[rVV10] C8H5ClN4 [P-1], at 1.5 GPa: minimum optical phonon frequency ω_min at the Γ point (imaginary modes negative) = 37.46 cm^-1
[MACE-MPA-0 (machine-learned potential)] CrSi2 [P4/mmm] (remark: not the ground state): minimum optical phonon frequency ω_min at the Γ point (imaginary modes negative) = 175.0 cm^-1
[PET-OMat-S (machine-learned potential)] Ir3Co4 [R3m]: minimum optical phonon frequency ω_min at the Γ point (imaginary modes negative) = 51.70 cm^-1
[SevenNet-0 (machine-learned potential)] ZrNbMn2 [P4/mmm]: minimum optical phonon frequency ω_min at the Γ point (imaginary modes negative) = 90.09 cm^-1
[GGA-PBEsol] Ir7Pb [Fm-3m]: minimum optical phonon frequency ω_min at the Γ point (imaginary modes negative) = 70.62 cm^-1
[PET-OMAD-S (machine-learned potential)] Li4Zn3 [P6/mmm]: minimum optical phonon frequency ω_min at the Γ point (imaginary modes negative) = 80.37 cm^-1
[SevenNet-0 (machine-learned potential)] NbS2, nanosheet: minimum optical phonon frequency ω_min at the Γ point (imaginary modes negative) = 134.3 cm^-1
[GGA-PBEsol] Cs4Na2SbP [P-6m2]: minimum optical phonon frequency ω_min at the Γ point (imaginary modes negative) = 36.11 cm^-1
[GGA-PBEsol] YAuO2 [P63/mmc], -0.5% biaxial strain in the (0001) plane: minimum optical phonon frequency ω_min at the Γ point (imaginary modes negative) = 25.26 cm^-1, n∞ (orientational average) = 2.396, birefringence (ne − no) = -0.142
[SevenNet-l3i5 (machine-learned potential)] VMo2C2 [R-3m]: minimum optical phonon frequency ω_min at the Γ point (imaginary modes negative) = 104.4 cm^-1
[HSE] Mn4C [Pm-3m] (remark: doubtful): minimum optical phonon frequency ω_min at the Γ point (imaginary modes negative) = 164.1 cm^-1
[GGA-PBEsol] rock-salt ScN [Fm-3m], +0.5% biaxial strain in the (001) plane: minimum optical phonon frequency ω_min at the Γ point (imaginary modes negative) = 287.1 cm^-1